DFT results

Calculations on ordered AlP0.75As0.25 in Cm (+3.6% biaxial strain in the (001) plane) with DFT-PBE yield an E_strain of 23.39 meV per atom and a mean in-plane normal stress in the tension-positive convention of 4.713 GPa. With DFT-PBEsol, we obtain for NiPtNb2Si2 in R-3m (on the lattice of Nb2CoNiSi2) a mean nearest-neighbor separation of 2.388 Å and a mean distance between the platinum site and the 6 closest atoms of 2.496 Å. Calculations on CoRh in P3m1 (-1.2% biaxial strain in the (0001) plane) with DFT-PBEsol yield a lattice strain perpendicular to the (0001) planes of 0.768 %. Calculations on BiCuPCl in P3m1 with PBE+D3(BJ) yield a conduction-band effective mass of 0.28 m_0. Calculations on Sn2GeSiO8 in Cmmm (-1% biaxial strain in the (010) plane) with PBE0@PBE yield a theoretical minimum direct band gap of 4.304 eV. Calculations on SnHfSrPbO6 in P4/mmm with DFT-PBE yield a formation energy of -2.33 eV per atom. Calculations on BiGaNi2 in Pmn2_1 (+0.8% biaxial strain in the (001) plane) with revPBE yield a mean density of states in a window of roughly ±0.2 eV centred on E_F of 0.608 states/eV per atom. Calculations on Sn2HfGeO8 in Cmm2 with DFT-PBEsol yield a hole eff. mass (directional harmonic avg.) of 1.610 m_0. With PBE+D3(BJ), we obtain for HfSe2 in Pa-3 a mass density of 8.005 g/cm³, a mean nearest-neighbor separation of 2.677 Å, a lattice constant a of 6.536 Å and a shortest Hf nearest-neighbor distance of 2.677 Å. As measured, HfSe2 (P-3m1) has a density of 7.46 g/cm³. With revPBE, we obtain for Pt2Mg in Fd-3m (remark: doubtful) a mean density of states in a window of roughly ±0.2 eV centred on E_F of 0.688 states/eV per atom. Calculations on ordered InCl0.5Br0.5 in R-3m with DFT-PBEsol (remark: doubtful) yield a mean electronic dielectric constant ε_∞ of 6.936 and a long-wavelength refractive index n_∞ averaged over polarisation directions of 2.634. With optB88-vdW, we obtain for InSb in P4/mmm a mean density of states in a window of roughly ±0.2 eV centred on E_F of 0.577 states/eV per atom.